## amorphous InGaZnO4 surface with OH at an areal density of 6.9 nm⁻², surface Ga atom (bonded to 4 O; 4.7 Å below the adsorbate-free surface's top heavy atom) beside the adsorbed product of the step O-Mg(C5H5)* + H2O → O-Mg(OH)* + CpH (earlier: MgCp2 binds at O-H and loses Cp as CpH), adsorbed at a surface density of 0.86 × 10¹⁴ per cm²
HSE06 ΔSCF on r2SCAN+rVV10 geometries results
remark: its lab check passed, but had no case like this; one small patch, and a learned potential made the glass; the surface is metastable, as it has a lower form; the product may have lower forms
Ga 2p3/2 BE shift from the substrate signal: -0.21 eV

## Al-terminated CsCl-type NiAl(111) under a thin melt-quenched Al2O3 layer, 51×10¹⁴ atoms/cm² in the layer, 2-sample average, 128 Å² lateral cell
r2SCAN + Boltzmann transport results
remark: this method missed its lab check on pure metals; a learned potential made the layer
diffuse scattering fraction 1 - p (0 for specular scattering): 0.818
(ρ_film − ρ_0)·t/2 for a thick film with two identical surfaces: 12.91 μΩ cm nm

## Cu2O(100) with 5.6 bridging OH per nm² (a model of copper's native oxide), carrying the product of RuCp2 → C10H9Ru* + H* (by C-H scission, and then H2O leaves to the gas, taking the surface's OH with it), H2 adsorbed, 1.43 nm² surface unit cell
transition-state theory on r2SCAN+rVV10 results
remark: not checked against measurements; the precursor's own reaction is doubtful
log10 of the frequency factor for molecular desorption in s⁻¹ at 250 °C: 12.6
log10 k_des (k_des in s⁻¹) for desorption of the intact molecule at 150 °C: 12.8
log10 k_des (k_des in s⁻¹) for desorption of the intact molecule at 250 °C: 12.7
log10 k_des (k_des in s⁻¹) for desorption of the intact molecule at 350 °C: 12.7
log10 k_des (k_des in s⁻¹) for desorption of the intact molecule at 450 °C: 12.7

## a-In–Ga–Zn–O with cation ratio In:Ga:Zn = 1:2:1, Ga atom (bonded to 4 O; 3.03 Å from the defect) at interstitial H (charge -1; as H on metal; nearest metals Zn at 1.8 Å, In at 1.9 Å, Zn at 2.8 Å, Ga at 3.0 Å and Zn at 3.2 Å)
HSE06 on r2SCAN geometries results
remark: such values missed their lab check; a learned potential made the glass; usually not the lowest form at this charge; includes a lasting rearrangement of the glass
nuclear quadrupole coupling constant C_Q of ⁷¹Ga: 39.1 MHz

## the reaction CH3CHCH* → CH2CHCH* + H* on Si-terminated MnP-type RhSi(011) (axes b < a < c)
harmonic transition-state theory on optB88-vdW//rev-vdW-DF2 results
remark: the same calculation in rev-vdW-DF2 missed its lab check on barriers
200 °C forward rate constant, log10(k/s⁻¹): 3.2
300 °C forward rate constant, log10(k/s⁻¹): 4.7
400 °C forward rate constant, log10(k/s⁻¹): 5.8
log10 k_b (s⁻¹ per site, unit coverages) at 300 °C: 5.0

## monoclinic HfO2 in P21/c, Fe on Hf's site, charge 0, spin 2, about C1 symmetry, nucleus: O with 1 Fe at 2.06 Å and 3 Hf at 2.17 to 2.42 Å, 2.06 Å from the atom with the most spin
HSE06 results
remark: the ground state is unsure
¹⁷O hyperfine coupling (A_xx + A_yy + A_zz)/3: -4.98 MHz
axial component of the ¹⁷O hyperfine tensor, (A∥ − A_iso)/2: 1.48 MHz
¹⁷O quadrupolar coupling constant C_Q: -4.08 MHz
EFG asymmetry (V_xx − V_yy)/V_zz: 0.16
atomic spin population (Voronoi partitioning): 0.002 electrons
site-projected net spin of s character (PAW sphere): 0.002 electrons

## CH2NH* dissociation to CH2N* + H* at the (111) surface of platinum
optB88-vdW//rev-vdW-DF2 results
remark: the same calculation in rev-vdW-DF2 missed its lab check
activation energy (E_a) relative to the adsorbed reactant state: 1.33 eV
apparent activation barrier, referenced to the gas-phase reactant: -0.13 eV

## the aqueous conversion of [CeCl2(OH)(H2O)5] (dodecahedral, doublet) to [CeCl2(OH)(H2O)3] (octahedral, doublet), balanced by liquid water
r2SCAN-D4/SMD//B3LYP-D4 with no outer waters results
remark: not checked against measurements; Ce's f orbital was held fixed, which can move it by several kJ/mol
change in standard Gibbs free energy at 25 °C: 7.9 kJ mol⁻¹

## splitting of a free MoOCl3 molecule into neutral MoOCl2 and Cl fragments
ωB97M-V//ωB97X-D3(BJ) results
remark: not checked against measurements
dissociation energy at 0 K: 3.22 eV

## otherwise H-saturated Si(110), reaction SbH3(g) → SbH2* + H* (dissociative adsorption) at two top atoms that surface each other across a trough (bare Si and bare Si), surface cell area 1.25 nm²
r2SCAN+rVV10 results
remark: not checked against measurements
reaction energy from separated reactants to product: -2.70 eV

## gas-phase reaction Ru2Cl4(CO)6 → Ru2Cl4(CO)5 + CO
a collision-limit estimate on CCSD(T)//PBE0-D3(BJ) with Lindemann falloff results
remark: not checked against measurements
log10 of the upper limit to the rate constant in s⁻¹ at 300 °C in 100 Pa of N2: 6.8

## the gas-phase reaction Li(triaz) → Li + triaz, triaz: 1,3-diisopropyltriazenido
a collision-limit estimate on ωB97M(2)//PBE0-D3(BJ) results
remark: not checked against measurements
log10(k∞,max/s⁻¹) at 200 °C: -23.3
log10(k∞,max/s⁻¹) at 300 °C: -16.2
log10(k∞,max/s⁻¹) at 400 °C: -11.3

## polar orthorhombic (Pca21) Hf0.5Zr0.5O2 with Ba on 3.12% of the cation sites and compensating vacancies on 1.56% of the O sites, stress-free, one quasi-random Zr16Hf15BaO63 cell, uniform polarization reversal through the tetragonal structure
HSE06 on r2SCAN+rVV10 geometries results
calculated bandgap energy (at the transition state): 5.4 eV

## (111) surface of L1_2 Al3Lu with one F adatom per cell, periodic surface cell of 120 Å²
PBEsol + Boltzmann transport results
remark: the same calculation in r2SCAN missed its lab check on pure metals
diffuse scattering fraction 1 - p (0 for specular scattering): 0.654
(ρ_film − ρ_0)·t/2 for a thick film with two identical surfaces: 13.86 μΩ cm nm
diffuse surface scattering cross section per defect: 3.8 Å²
Δ(ρt) relative to the clean surface, per defect per nm²: 0.80 μΩ cm nm

## amorphous Al2O3 with 7.2 F per nm², top Al atom (originally bonded to 2 O and 2 F) carrying 1 TMEDA (TMEDA = tetramethylethylenediamine), 1.11 nm² cell
r2SCAN+rVV10 results
remark: one patch of a glass that a learned potential made; the surface is metastable, as it has a lower form
QTAIM charge of the Al atom: 2.59 e
net Bader charge of all ligands: 0.07 e
outward shift of the Al atom: 0.04 Å
shortest Al–surface bond length: 1.82 Å
N_b(Al–surface), remaining: 3

## gaseous Hf(NHMe)(NMe2)3
PBE0-D3(BJ) results
electric dipole moment: 0.37 D
ε_HOMO: -5.71 eV
calculated H-L gap: 5.41 eV
zero point energy: 779.0 kJ mol⁻¹
standard entropy S° at 298 K: 613 J/(mol K)
strongest infrared absorption peak, harmonic wavenumber: 2962 cm⁻¹